Within r2SCAN, MnPbAl2 in I4/mmm, tetragonal (using the MnGaAl2 cell parameters) is found to have a mean distance to the nearest neighbour of 2.683 Å and a mean distance from the Pb site to its 12 nearest neighbours of 2.728 Å.
NaMgBN2 in I-4m2 (-2.25% uniaxial strain along [001], other dimensions held) was studied in r2SCAN, where its mean distance to the nearest neighbour equals 1.682 Å, its shortest distance from B to its first shell of neighbours equals 1.336 Å and its longest distance from B to its first shell of neighbours equals 1.336 Å.
Within r2SCAN, YCoAl2 in Cmcm, orthorhombic (using the YPdAl2 cell parameters) is found to have a mean distance to the nearest neighbour of 2.538 Å and a mean distance from the Co site to its 9 nearest neighbours of 2.703 Å.
TiMo2Se6 in P3m1, trigonal (-1.5% equibiaxial strain in (0001), other strain components zero) was studied in r2SCAN+D3(BJ), where its mean distance to the nearest neighbour equals 2.521 Å, its shortest distance from Mo to its first shell of neighbours equals 2.523 Å and its longest distance from Mo to its first shell of neighbours equals 2.525 Å.
Within r2SCAN, Mg3Hg2Se5 in R3m, rhombohedral (using the Cd3Hg2Se5 cell parameters) is found to have a mean distance to the nearest neighbour of 2.648 Å and a mean distance from the Mg site to its 4 nearest neighbours of 2.639 Å.
Within r2SCAN, HfTa2Zr3N6 in P-6m2, hexagonal (using the HfTa2Nb3N6 cell parameters) is found to have a mean distance to the nearest neighbour of 2.197 Å and a mean distance from the Zr site to its 6 nearest neighbours of 2.239 Å.
Within r2SCAN, ZnAl2SiN4 in I-42m, tetragonal (using the ZnAl2GeN4 cell parameters) is found to have a mean distance to the nearest neighbour of 1.849 Å and a mean distance from the Si site to its 4 nearest neighbours of 1.775 Å.
Within r2SCAN, CaMgZn2In in I-4m2, tetragonal (using the CaMgZn2Al cell parameters) is found to have a mean distance to the nearest neighbour of 2.668 Å and a mean distance from the In site to its 4 nearest neighbours of 2.691 Å.
Sn3Se4Te2 in P-3m1, trigonal (using the Pt3Se4Te2 cell parameters) was studied in r2SCAN+rVV10, where its mean distance to the nearest neighbour equals 2.716 Å and its mean distance from the Sn site to its 6 nearest neighbours equals 2.736 Å.
In2Al4P5As in P3m1, trigonal (using the Ga2Al4P5As cell parameters) was studied in r2SCAN, where its mean distance to the nearest neighbour equals 2.339 Å and its mean distance from the In site to its 4 nearest neighbours equals 2.461 Å.
Mg3SnSe4 in P4/mmm, tetragonal (using the Mg3SnS4 cell parameters) was studied in r2SCAN, where its mean distance to the nearest neighbour equals 2.618 Å and its mean distance from the Se site to its 6 nearest neighbours equals 2.700 Å.
VNb2 in I4/mmm, tetragonal (using the VMo2 cell parameters) was studied in r2SCAN, where its mean distance to the nearest neighbour equals 2.646 Å and its mean distance from the Nb site to its 8 nearest neighbours equals 2.694 Å.